strontium- and silicon-codoped wurtzite GaN, with 25% and 25% of cation sites occupied, respectively, single-domain, fully relaxed Ga24Sr12Si12N48 supercell, one special quasi-random structure by r2SCAN+rVV10 (remark: not checked against measurements) -> C11 219 GPa, C12 110 GPa, C13 84 GPa, C33 254 GPa, C44 66 GPa
polar orthorhombic (Pca21) HfO2 with Y on 3.12% of the cation sites and H on 1.56% of the anion sites, stress-free, one quasi-random Hf31YO63H cell, single domain, axis 1 the long one and 3 along the polarization as counted from fluorite by DFT-HSE06 (remark: not checked against measurements) -> C11 375 GPa, C22 417 GPa, C33 409 GPa, C23 133 GPa, C13 107 GPa, C12 143 GPa